First-principles data

r²SCAN gives the Pr-Pd-Pt compound Pr3PdPt8 [R3m, No. 160] a crystal density of 15.24 g cm⁻³, an E_hull (compound itself excluded from the hull) of -1 meV per atom and a density of states at the Fermi energy of 0.71 per eV per atom.

r²SCAN predicts that AuBi2 [Pa-3] has a modulus of elasticity in shear of 18 GPa and a modulus of elasticity in tension of 51 GPa.

r²SCAN gives the Zr-Al-Sn compound Zr5AlSn3 [P63/mcm, No. 193] a modulus of elasticity in shear of 73 GPa and a modulus of elasticity in tension of 181 GPa.

GGA-PBEsol predicts that the (331) surface of Au7Hg [Fm-3m] has a surface energy γ of 0.99 J m-2.